First-principles data

Q: What does Boltzmann equation in PET-OMat, on a structure that the potential relaxed and DFT didn't give for Ba2SrY2Cu2PtO10 (space group C2/m) (temperature: 300) (remark: without scattering by spins)?
A: The direction-averaged lattice thermal conductivity at 300 K from the phonon BTE with a machine-learning interatomic potential is 2.51 W/(m·K), the lattice contribution to the thermal conductivity at 300 K, maximum over all directions (Boltzmann transport, machine-learnt potential) is 2.94 W/(m·K), the lattice thermal conductivity along the least conductive direction at 300 K (BTE, machine-learned potential) is 1.82 W/(m·K), the ratio of κL along the most conductive direction to that along the least conductive at 300 K (Boltzmann transport, ML interatomic potential) is 1.62, the orientation-averaged phonon thermal conductivity at 300 K excluding phonon-isotope scattering (BTE with MLIP force constants) is 2.52 W/(m·K) and the 300 K lattice thermal conductivity (LTC) along a from the Peierls–Boltzmann equation using a machine-learned potential is 2.48 W/(m·K).